{"compound": "monoclinic Ag1 Br8 K1 Y2", "space_group": "P2/m, No. 10", "method": "r²SCAN+rVV10", "mean electron effective mass [m_e]": 1.60}
{"compound": "orthorhombic Ge1 Na1 O5 Sb1", "space_group": "Pna2_1, No. 33", "method": "r²SCAN", "mean electron effective mass [m_e]": 0.40}